Task: estimate the r2SCAN meta-GGA result for O3Pd4S in I-42m, tetragonal.
Answer: volumetric mass density 7.534 g cm⁻³, mean NN distance 2.087 angstrom, length of lattice vector a 4.456 angstrom, c 11.23 angstrom, avg. distance from O to its 4 NNs 2.088 angstrom and avg. distance from S to its 4 NNs 2.180 angstrom

Q: What does r2SCAN meta-GGA give for AgBS2 in I-42d, tetragonal?
A: The volumetric mass density is 4.712 g cm⁻³, the mean NN distance is 2.100 angstrom, the length of lattice vector a is 5.491 angstrom, the c is 8.545 angstrom and the avg. distance from Ag to its 4 NNs is 2.550 angstrom.

Task: estimate the rVV10 result for In2SiGeS6 in Cm.
Answer: volumetric mass density 3.763 g cm⁻³, mean NN distance 2.298 angstrom, length of lattice vector a 12.18 angstrom, length of lattice vector b 3.647 angstrom, β angle of the conventional unit cell 91.70 ° and avg. distance from Ge to its 4 NNs 2.280 angstrom

Q: What does DFT (PBEsol) give for GdH6Rh in R-3m, rhombohedral?
A: The volumetric mass density is 6.882 g cm⁻³, the mean NN distance is 1.740 angstrom, the length of lattice vector a is 4.427 angstrom, the c is 11.35 angstrom and the Gd-site bond length averaged over the 12 nearest neighbours is 2.428 angstrom.

Q: What does r2SCAN meta-GGA give for COTi2 in P-3m1, trigonal?
A: The volumetric mass density is 5.144 g cm⁻³, the mean NN distance is 2.104 angstrom, the length of lattice vector a is 3.064 angstrom, the c is 14.74 angstrom and the O-site bond length averaged over the 6 nearest neighbours is 2.173 angstrom.

Task: estimate the r2SCAN meta-GGA result for Cr2FeO6Sn in R3, rhombohedral.
Answer: volumetric mass density 5.903 g cm⁻³, mean NN distance 1.992 angstrom, length of lattice vector a 5.139 angstrom, c 13.82 angstrom and Fe-site bond length averaged over the 6 nearest neighbours 2.120 angstrom

Q: What does r2SCAN meta-GGA give for B2GaO6Sr in R-3, rhombohedral?
A: The volumetric mass density is 4.032 g cm⁻³, the mean NN distance is 1.545 angstrom, the length of lattice vector a is 4.857 angstrom, the c is 16.63 angstrom and the Ga-site bond length averaged over the 6 nearest neighbours is 1.973 angstrom.

Q: What does r2SCAN meta-GGA give for Rh10ScZr in C2/m, monoclinic?
A: The volumetric mass density is 11.03 g cm⁻³, the mean NN distance is 2.690 angstrom, the length of lattice vector a is 7.722 angstrom, the length of lattice vector b is 7.711 angstrom, the c is 6.202 angstrom and the β angle of the conventional unit cell is 108.1 °.

Q: What does r2SCAN meta-GGA give for IrMoV2 in P4/mmm, tetragonal?
A: The volumetric mass density is 11.62 g cm⁻³, the mean NN distance is 2.625 angstrom, the length of lattice vector a is 4.265 angstrom, the c is 3.063 angstrom and the Ir-site bond length averaged over the 8 nearest neighbours is 2.625 angstrom.

Task: estimate the DFT (PBEsol) result for CoNiSnZn in F-43m, cubic.
Answer: volumetric mass density 9.529 g cm⁻³, mean NN distance 2.575 angstrom, length of lattice vector a 5.947 angstrom and Sn-site bond length averaged over the 12 nearest neighbours 2.708 angstrom

Q: What does HSE06 hybrid DFT give for BiIn3Te4Zn in P1, triclinic?
A: The volumetric mass density is 5.848 g cm⁻³, the mean NN distance is 2.749 angstrom, the length of lattice vector a is 6.352 angstrom, the length of lattice vector b is 7.764 angstrom, the c is 7.779 angstrom and the Bi-site bond length averaged over the 4 nearest neighbours is 2.846 angstrom.

Task: estimate the r2SCAN meta-GGA result for OPScZn in R-3m, rhombohedral.
Answer: volumetric mass density 4.456 g cm⁻³, mean NN distance 2.182 angstrom, length of lattice vector a 3.743 angstrom, c 28.99 angstrom and Sc-site bond length averaged over the 4 nearest neighbours 2.171 angstrom

Task: estimate the r2SCAN meta-GGA result for Nb6Cu5Rh in C2/m.
Answer: volumetric mass density 9.067 g cm⁻³, mean NN distance 2.724 angstrom, length of lattice vector a 9.688 angstrom, length of lattice vector b 5.454 angstrom, c 7.570 angstrom and β angle of the conventional unit cell 116.4 °

Task: estimate the r2SCAN meta-GGA result for TiPtAg in P4/nmm.
Answer: volumetric mass density 11.92 g cm⁻³, mean NN distance 2.681 angstrom, length of lattice vector a 3.372 angstrom, c 8.594 angstrom and Ag-site bond length averaged over the 14 nearest neighbours 3.000 angstrom

Task: estimate the r2SCAN meta-GGA result for In2AlGaS4 in I-42m.
Answer: volumetric mass density 4.123 g cm⁻³, mean NN distance 2.430 angstrom, length of lattice vector a 7.900 angstrom, c 5.868 angstrom and S-site bond length averaged over the 2 nearest neighbours 2.270 angstrom

Q: What does r2SCAN meta-GGA give for BaPRu in P4/nmm, tetragonal?
A: The volumetric mass density is 5.433 g cm⁻³, the mean NN distance is 2.665 angstrom, the length of lattice vector a is 4.056 angstrom, the c is 10.01 angstrom and the Ba-site bond length averaged over the 8 nearest neighbours is 3.412 angstrom.